equiatomic iron-cobalt [Pm-3m] (in tension along [111], other stresses relaxed) was studied in PBEsol (remark: past the first instability in PBEsol), where its shortest interatomic distance d(Co–Fe) at the highest stress for pairs that were neighbours before straining equals 2.39 Å, its maximum Co–Fe bond length at peak stress (bonds as defined in the unstrained crystal) equals 3.09 Å, its min. Co-Co distance at max. stress (neighbors defined at zero strain) equals 2.99 Å, its maximum Co-Co distance at maximum stress among pairs that are neighbors at zero strain equals 2.99 Å, its min. Fe-Fe distance at max. stress (neighbors defined at zero strain) equals 2.99 Å and its maximum Fe-Fe distance at maximum stress among pairs that are neighbors at zero strain equals 2.99 Å.